{"compound": "pyrochlore Gd2Mn2O7", "method": "r2SCAN", "bulk modulus [GPa]": 207}